DFT results

TaVSi6C8 (Pm, no. 6) / DFT (r2SCAN) / shortest Ta–neighbor distance in the first coordination shell 2.042 Å / longest Ta–X distance (X = first-shell neighbor) 2.102 Å
Ti2TaNbCo4Al4 (Cm, no. 8) / DFT (r2SCAN) / shortest Ta–neighbor distance in the first coordination shell 2.625 Å / longest Ta–X distance (X = first-shell neighbor) 2.930 Å
SnTaO3 (C2, no. 5) / DFT (r2SCAN) / shortest Ta–neighbor distance in the first coordination shell 1.930 Å / longest Ta–X distance (X = first-shell neighbor) 2.021 Å
TaNb3Co4P4 (Pm, no. 6) / DFT (r2SCAN) / shortest Ta–neighbor distance in the first coordination shell 2.553 Å / longest Ta–X distance (X = first-shell neighbor) 2.991 Å
RbTaP2O8 (C2/m, no. 12) / hybrid DFT (HSE06) / shortest Ta–neighbor distance in the first coordination shell 1.935 Å / longest Ta–X distance (X = first-shell neighbor) 1.964 Å
M-type LuTaO4 / hybrid DFT (HSE06) / shortest Ta–neighbor distance in the first coordination shell 1.861 Å / longest Ta–X distance (X = first-shell neighbor) 1.944 Å
Ta2O5 (C2/m, no. 12) / DFT (r2SCAN) / shortest Ta–neighbor distance in the first coordination shell 1.849 Å / longest Ta–X distance (X = first-shell neighbor) 2.092 Å